DFT results

Q: What does DFT-r2SCAN give for PdPt15Se16 (Fmmm)?
A: The modulus of elasticity in shear is 25 GPa and the Young's modulus E is 69 GPa.

Task: estimate the r²SCAN+rVV10 result for TlGeI₃ (Pnma, orthorhombic).
Answer: modulus of elasticity in shear 11 GPa and Young's modulus E 27 GPa